{"formula": "Cl₄MoOTl", "sg": "C2", "case": "under biaxial strain of -1.5% in the (100) plane", "xc": "vdW-DF-C09", "magnetic moment per atom [μB/atom]": 0.14}
{"formula": "Mn6Ga2SnSi3", "sg": "Cmmm", "xc": "DFT-PBEsol", "calculated bandgap [eV]": 0.00}
{"formula": "NiTaZn", "sg": "P6₃/mmc", "xc": "SCAN+rVV10", "volume per atom [Å³ per atom]": 13.6}
{"formula": "Hf₂PtSe₄Te₂", "sg": "Cm", "xc": "PET-MAD-S 1.6+D3(BJ) (machine-learned potential)", "volume per atom [Å³ per atom]": 25.5}
{"formula": "Al₂Si", "sg": "P-3m1", "xc": "BEEF-vdW", "lowest q = 0 optical phonon frequency ν_opt (minus sign if imaginary) [cm-1]": 199.7}
{"formula": "ordered Sc₄ZrZn₀.₅Hg₀.₅", "sg": "I4/mmm", "case": "-2% [110] uniaxial strain", "xc": "HSE12s", "volume per atom [Å³ per atom]": 23.4}
{"formula": "ordered Cd₀.₅Mg₀.₅S₀.₂₅Se₀.₇₅", "sg": "P3m1", "xc": "DFT-PBEsol", "calculated bandgap [eV]": 1.22}
{"formula": "Au₂BaPd", "sg": "R-3m", "xc": "DFT-HSE06", "density of electronic states g(E) within roughly 0.2 eV on either side of the Fermi level [states/eV per atom]": 0.402, "⟨v_F⟩ [10⁵ m/s]": 7.354}